Calculated properties

Formula	Symmetry	Theory	Result	measured
NbPtSi	Pnma	r²SCAN	mass density 11.52 g/cm3; energy relative to competing phases -109 meV per atom; cohesive energy E$_c$ 6.44 eV/atom; density of states at the Fermi energy 0.50 per eV per atom	-
Al$_2$Ca$_3$P$_4$	C2/c	r²SCAN	mass density 2.47 g/cm3; energy relative to competing phases -35 meV per atom; cohesive energy E$_c$ 4.19 eV/atom	density 2.474 g/cm³ (monoclinic, 200 K, calculated from X-ray cell)
CrCuS$_4$Sn	Imma	r²SCAN	mass density 4.55 g/cm3; energy relative to competing phases -33 meV per atom; cohesive energy E$_c$ 3.93 eV/atom	CrCuS4Sn (cubic, Fd-3m): density 4.587 g/cm³ (calculated from lattice parameter)
Bi$_2$RuZr$_6$	P$\bar{6}$2m	r²SCAN	mass density 8.71 g/cm3; energy relative to competing phases -5 meV per atom; cohesive energy E$_c$ 5.45 eV/atom; density of states at the Fermi energy 0.90 per eV per atom	-
NdSbTe	P4/nmm	r²SCAN+rVV10	mass density 7.34 g/cm3; energy relative to competing phases -109 meV per atom; density of states at the Fermi energy 0.19 per eV per atom	-
AuTc$_5$Zr$_6$	P$\bar{3}$m1	r²SCAN	mass density 9.52 g/cm3; energy relative to competing phases 21 meV per atom; cohesive energy E$_c$ 6.20 eV/atom; density of states at the Fermi energy 0.55 per eV per atom	-
CuLaSTe	P2$_1$/c	r²SCAN+rVV10	mass density 6.45 g/cm3; energy relative to competing phases -26 meV per atom; cohesive energy E$_c$ 4.98 eV/atom	-
Ba$_3$Lu$_2$O$_6$	I4/mmm	r²SCAN	mass density 7.20 g/cm3; energy relative to competing phases 16 meV per atom; cohesive energy E$_c$ 6.16 eV/atom	-
CuHgS$_2$	I$\bar{4}$2d	r²SCAN	mass density 6.46 g/cm3; energy relative to competing phases 57 meV per atom; cohesive energy E$_c$ 2.78 eV/atom; density of states at the Fermi energy 0.70 per eV per atom	-
boron subarsenide (AsB$_6$)	-	r²SCAN+rVV10	mass density 3.61 g/cm3; energy relative to competing phases -177 meV per atom; cohesive energy E$_c$ 6.02 eV/atom	density 3.58 g/cm³ (rhombohedral)
Mg2VRh5B2	P4/mbm	PBEsol	mass density 8.42 g/cm3; energy relative to competing phases 15 meV per atom; density of states at the Fermi energy 0.31 per eV per atom	-
Nb$_3$O$_{24}$Sc$_{11}$	P1	r²SCAN+rVV10	mass density 4.49 g/cm3; energy relative to competing phases 4 meV per atom; cohesive energy E$_c$ 7.23 eV/atom	-
Cr$_2$Ga	I4/mmm	r²SCAN	mass density 7.07 g/cm3; energy relative to competing phases 9 meV per atom; cohesive energy E$_c$ 3.34 eV/atom; density of states at the Fermi energy 0.23 per eV per atom	-
AlTbZn	P6$_3$/mmc	r²SCAN	mass density 6.71 g/cm3; energy relative to competing phases 10 meV per atom; density of states at the Fermi energy 0.60 per eV per atom	-
AsMgPSi	Cc	r²SCAN+rVV10	mass density 3.00 g/cm3; energy relative to competing phases 2 meV per atom; cohesive energy E$_c$ 3.77 eV/atom	-
NNaSn	P6$_3$mc	r²SCAN+rVV10	mass density 5.01 g/cm3; energy relative to competing phases -18 meV per atom; cohesive energy E$_c$ 3.36 eV/atom	-
Co$_3$F$_{12}$Na$_5$	P$\bar{6}$2m	r²SCAN+U	mass density 3.63 g/cm3; energy relative to competing phases 16 meV per atom; density of states at the Fermi energy 0.48 per eV per atom	-
Er3TlN	Pm-3m	r²SCAN	mass density 11.33 g/cm3; energy relative to competing phases -72 meV per atom; density of states at the Fermi energy 0.36 per eV per atom	-
α-Bi$_2$Se$_3$	-	r²SCAN+rVV10	mass density 7.48 g/cm3; energy relative to competing phases -72 meV per atom; cohesive energy E$_c$ 3.08 eV/atom	density 7.5 g/cm³, cohesive energy 2.62 eV per atom (heats of formation)
Hg2CdTe3	Cc	r²SCAN	mass density 7.01 g/cm3; energy relative to competing phases 4 meV per atom; cohesive energy E$_c$ 1.79 eV/atom	-
chalcopyrite MgSnAs2	I-42d	r²SCAN+rVV10	mass density 4.45 g/cm3; energy relative to competing phases -23 meV per atom; cohesive energy E$_c$ 3.24 eV/atom	-
HfRuGa	P-62m	r²SCAN	mass density 12.02 g/cm3; energy relative to competing phases -26 meV per atom; cohesive energy E$_c$ 5.86 eV/atom; density of states at the Fermi energy 0.27 per eV per atom	-
Al2GeSe	I-42d	r²SCAN	mass density 3.60 g/cm3; energy relative to competing phases 13 meV per atom; cohesive energy E$_c$ 3.83 eV/atom	-
Au$_5$Rb	P6/mmm	r²SCAN	mass density 13.47 g/cm3; energy relative to competing phases -43 meV per atom; cohesive energy E$_c$ 3.19 eV/atom; density of states at the Fermi energy 0.22 per eV per atom	-
Ga$_5$RhTi$_6$	Immm	r²SCAN	mass density 6.65 g/cm3; energy relative to competing phases 25 meV per atom; cohesive energy E$_c$ 4.55 eV/atom; density of states at the Fermi energy 0.63 per eV per atom	-
Be$_2$CuGaS$_4$	I$\bar{4}$2m	r²SCAN	mass density 3.53 g/cm3; energy relative to competing phases 27 meV per atom; cohesive energy E$_c$ 4.21 eV/atom	-
LaSe$_2$Tl	R$\bar{3}$m	r²SCAN+rVV10	mass density 6.57 g/cm3; energy relative to competing phases -4 meV per atom; cohesive energy E$_c$ 4.64 eV/atom	-
MnCo3	Pmmn	r²SCAN	mass density 8.27 g/cm3; energy relative to competing phases 181 meV per atom; cohesive energy E$_c$ 4.28 eV/atom; density of states at the Fermi energy 0.86 per eV per atom	-
CuO$_6$Sr$_2$Te	I4/m	r²SCAN	mass density 6.11 g/cm3; energy relative to competing phases -3 meV per atom; cohesive energy E$_c$ 4.71 eV/atom	-
ZnIn5O8	F-43m	r²SCAN	mass density 6.76 g/cm3; energy relative to competing phases 69 meV per atom; cohesive energy E$_c$ 4.29 eV/atom; density of states at the Fermi energy 0.08 per eV per atom	-
O$_7$STe$_2$	Pmn2$_1$	r²SCAN+rVV10	mass density 4.65 g/cm3; energy relative to competing phases -45 meV per atom; cohesive energy E$_c$ 4.07 eV/atom	density 4.61 g/cm³ (calculated from X-ray cell)
HgIn$_4$Te$_3$	C2/m	r²SCAN+rVV10	mass density 6.36 g/cm3; energy relative to competing phases 101 meV per atom; cohesive energy E$_c$ 2.59 eV/atom; density of states at the Fermi energy 0.06 per eV per atom	-